MPB, on r²SCAN with the gap of HSE06 predicts that CsAlTiO4 in Imm2 has a shortest wavelength at which a waveguide's dispersion is anomalous of 726 nm. MPB, on r²SCAN+rVV10 with the gap of HSE06 predicts that defect chalcopyrite ZnGa$_{2}$Te$_{4}$ has a shortest wavelength at which a waveguide's dispersion is anomalous of 820 nm. MPB, on r²SCAN+rVV10 with the gap of HSE06 gives Cs$_{2}$CdGeTe$_{4}$ in I$\bar{4}$2m (remark: the shortest wavelength that was tried) a shortest wavelength at which a waveguide's dispersion is anomalous of 971 nm. MPB, on r²SCAN with the gap of HSE06 predicts that rock-salt SrO in Fm$\bar{3}$m has a shortest wavelength at which a waveguide's dispersion is anomalous of 677 nm. MPB, on r²SCAN with the gap of G₀W₀@r²SCAN gives CaNb$_{2}$O$_{4}$ in Pbcm (gap: G0W0) a shortest wavelength at which a waveguide's dispersion is anomalous of 774 nm. MPB, on r²SCAN with the gap of HSE06 gives cubic pyrochlore Y$_{2}$Ge$_{2}$O$_{7}$ a shortest wavelength at which a waveguide's dispersion is anomalous of 539 nm. MPB, on r²SCAN with the gap of HSE06 predicts that chalcopyrite ZnGeAs$_{2}$ (remark: the shortest wavelength that was tried) has a shortest wavelength at which a waveguide's dispersion is anomalous of 1327 nm. MPB, on r²SCAN with the gap of HSE06 predicts that Ba3Ta2O8 in R-3m has a shortest wavelength at which a waveguide's dispersion is anomalous of 589 nm. MPB, on r²SCAN with the gap of HSE06 predicts that CdInAsS in R3m has a shortest wavelength at which a waveguide's dispersion is anomalous of 1795 nm. MPB, on r²SCAN with the gap of HSE06 gives Sr$_{2}$Ta$_{2}$O$_{7}$ in Cmcm a shortest wavelength at which a waveguide's dispersion is anomalous of 623 nm. MPB, on r²SCAN with the gap of HSE06 predicts that Sr$_{2}$Sn in Pnma (remark: the shortest wavelength that was tried) has a shortest wavelength at which a waveguide's dispersion is anomalous of 2329 nm. MPB, on r²SCAN+rVV10 with the gap of HSE06 gives Al$_{5}$Sb$_{3}$Te$_{3}$ in Pmm2 (remark: the shortest wavelength that was tried) a shortest wavelength at which a waveguide's dispersion is anomalous of 920 nm. MPB, on r²SCAN with the gap of G₀W₀@r²SCAN predicts that double perovskite LiLa$_{2}$TaO$_{6}$ (gap: G0W0) has a shortest wavelength at which a waveguide's dispersion is anomalous of 523 nm. MPB, on r²SCAN with the gap of HSE06 gives InSbS3 in Cmc21 (remark: the shortest wavelength that was tried) a shortest wavelength at which a waveguide's dispersion is anomalous of 1323 nm. MPB, on r²SCAN with the gap of HSE06 predicts that Li4Ca3Ge2N6 in C2/m has a shortest wavelength at which a waveguide's dispersion is anomalous of 666 nm. MPB, on r²SCAN with the gap of HSE06 gives alpha-SrSiO$_{3}$ a shortest wavelength at which a waveguide's dispersion is anomalous of 640 nm.